First-principles data

the reaction CH3C(O)CHC(CH2)O* + O* → CH2C(O)CHC(CH2)O* + OH* on Mo(111) by harmonic transition-state theory on r2SCAN+rVV10//rev-vdW-DF2 (remark: the same calculation in rev-vdW-DF2 missed its lab check on barriers) => log10 of the forward rate constant in s⁻¹ (200 °C, per site at unit coverages) 6.2, log10 of the forward rate constant in s⁻¹ (300 °C, per site at unit coverages) 7.3, log10 of the forward rate constant in s⁻¹ (400 °C, per site at unit coverages) 8.0, log10 of the backward rate constant in s⁻¹ (300 °C, per site at unit coverages) 8.4
hydroxylated (0001) surface of hexagonal La2O3 with 10.0 OH groups per nm², surface O atom (bonded to 6 La; 3.2 Å below the surface's top heavy atom; one of 2 alike) by HSE06 ΔSCF on r2SCAN+rVV10 geometries (remark: its lab check passed, but had no case like this; one of several forms of this termination; the surface is metastable, as it has a lower form; a little less sure, as it converged slowly) => core-level O 1s binding energy (from the vacuum level, calibrated to one measured line) 531.74 eV